Q: What does r2SCAN give for O₆ReSr₂Zr (I4/m)?
A: The max. atomic moment is 1.34 μ_B, the saturation magnetic polarisation J_s is 0.00 T and the energy gain of the FM state over the most stable alternative spin configuration is -101 meV per magnetic atom.

Q: What does PBE give for O₃Rb₃Tl (C2/m)?
A: The density ρ is 5.02 g/cm³, the energy above the convex hull of competing phases is 11 meV per atom and the cohesion energy is 3.01 eV per atom.

Task: estimate the r²SCAN+rVV10 result for CsScBr3 (P63/mmc).
Answer: E_f -1.95 eV per atom

Q: What does PBE give for Co₄CuLa (P6̄m2)?
A: The density ρ is 8.24 g/cm³, the energy above the convex hull of competing phases is 65 meV per atom, the cohesion energy is 4.66 eV per atom and the DOS(E_F) is 1.06 per eV per atom.

Q: What does r2SCAN give for Cu₃K₂P₂ (R3̄m)?
A: The V/N is 26.1 Å³/atom.

Task: estimate the r2SCAN result for C49 zirconium disilicide.
Answer: modulus of elasticity in shear 101 GPa and modulus of elasticity in tension 240 GPa
In the lab, it shows a Young's modulus of 262.82 GPa (293 K).

Q: What does the Hubbard-I limit (on PBEsol, with multiplets scaled as the lanthanides' are) give for Ge₂Ir₂Np (P4/nmm)?
A: The valence of the f ion in the Hubbard-I limit is 3 and the Hubbard-I excitation energy for fⁿ → fⁿ⁺¹ + valence-band hole is 3.6 eV.

Task: estimate the r2SCAN result for O₅STc (Pna2₁).
Answer: max. atomic moment 1.14 μ_B, saturation magnetic polarisation J_s 0.00 T and energy gain of the FM state over the most stable alternative spin configuration -317 meV per magnetic atom

Q: What does r²SCAN+rVV10 give for Cl₄Na₂Pb (I4/mmm)?
A: The magnetic moment per atom is 0.00 Bohr magnetons per atom.

Task: estimate the r2SCAN result for Ba₂LaNbO₆ (C2/m).
Answer: magnetic moment per atom 0.00 Bohr magnetons per atom

Task: estimate the r²SCAN+U result for vanadium monoxide (Cmcm).
Answer: density ρ 5.57 g/cm³ and energy above the convex hull of competing phases 34 meV per atom
Measurements on VO (cubic, defect NaCl type, Fm-3m) find a density of 5.76 g/cm³.

Q: What does r2SCAN give for CuNa₂O₄P (Pc)?
A: The density ρ is 3.39 g/cm³, the energy above the convex hull of competing phases is 89 meV per atom and the cohesion energy is 4.57 eV per atom.

Q: What does HSE06 give for cesium hydroxide (Cmc2₁)?
A: The calculated minimum direct band gap is 5.43 eV.

Q: What does r²SCAN+rVV10 give for AgPRb₂S₄ (Ibam)?
A: The V/N is 27.4 Å³/atom.

Q: What does r2SCAN give for RbSe₂Ti (C2/c) (remark: the magnetic order is undecided)?
A: The max. atomic moment is 0.79 μ_B, the saturation magnetic polarisation J_s is 0.09 T and the energy gain of the FM state over the most stable alternative spin configuration is -0.2 meV per magnetic atom.

Q: What does r²SCAN+U give for NbVO4 (I41md)?
A: The density ρ is 5.19 g/cm³ and the energy above the convex hull of competing phases is -37 meV per atom.